Calculated properties

rhombohedral potassium hexafluoroiridate(V) (KIrF₆) (R-3m, #166), (11-20) surface, thickness t = 11.4 Å / DFT-LDA (remark: doubtful: it includes the strain energy of another functional's geometry) / specific surface energy: 0.2 J/m^2